Simulation summary

r2SCAN+rVV10 gives Tl3TmSc2Se6 [C2/m] a Sc–Se nearest-neighbor distance of 2.72 Å, a Tm–Se nearest-neighbor distance of 2.80 Å and a Tl–Se nearest-neighbor distance of 3.23 Å.

r2SCAN meta-GGA predicts that cobalt iodate [#4] has an E_VBM − E_VBM(opposite spin) of 0.73 eV and an opposite-spin CBM relative to the overall CBM of 0.50 eV.

r2SCAN meta-GGA predicts that Al3B28 [#1] has a mass density of 2.62 g/cc.

HSE06 hybrid DFT gives Na2TlNiO4 [P2/m] a calculated direct band gap of 1.44 eV.

r2SCAN meta-GGA gives Zr3CTe3 [#11] a CIELAB lightness of 68, a CIELAB red-green coordinate a* of 2, a b* value of 2 and a CIE 1976 a,b chroma of 3.

r2SCAN+rVV10 predicts that C14H11FN2OS [#2] has a Vzz at the O nucleus of -15.1 ×10²¹ V/m², an asymmetry parameter of the electric field gradient at O of 0.15, an O quadrupolar coupling constant CQ (absolute value) of 9.35 MHz, a position of the highest-frequency peak in the oxygen NQR spectrum of 2.79 MHz, a Vzz at the S nucleus of 20.1 ×10²¹ V/m² and an asymmetry parameter of the electric field gradient at S of 0.88.

r2SCAN meta-GGA gives NiCuAuZn [#47] a compression modulus of 166 GPa.

r2SCAN meta-GGA gives Ba3Mn2S7 [I4/mmm] a Mn local moment of 3.46 Bohr magnetons.

r2SCAN meta-GGA predicts that BaIr4Se8 [#12] has an Ir–Se nearest-neighbor distance of 2.41 Å and a Ba–Se nearest-neighbor distance of 3.27 Å.

r2SCAN meta-GGA gives Dy2OS2 [P21/c] a Vzz at the O nucleus of -1.08 ×10²¹ V/m², an asymmetry parameter of the electric field gradient at O of 0.40, an O quadrupolar coupling constant CQ (absolute value) of 0.670 MHz and a position of the highest-frequency peak in the oxygen NQR spectrum of 0.195 MHz.

r2SCAN meta-GGA gives Cu10ZnFe4Sn5S20 [#121] an average electron effective mass of 0.62 m_e.

r2SCAN meta-GGA gives WMo3Fe8 [P3m1] a Bader partial charge averaged over W sites of 0.18 e, a Bader partial charge averaged over Mo sites of 0.33 e and a Bader partial charge averaged over Fe sites of -0.15 e.